hexagonal La₂NiPdSb₂ (No. 187), (11-20) slab, 6.7 Å film; r2SCAN meta-GGA; ionization energy 3.8 eV